Simulation summary

Within HSE06@PBE, CsSbF<sub>6</sub> (R-3) is found to have a computed minimum direct band gap of 7.380 eV.